First-principles data

Compound  Space group  Functional  Volume [Å³ per atom]
triclinic C₁₆H₁₂F₆N₂O₂Pd  No. 2  r2SCAN+rVV10  10.2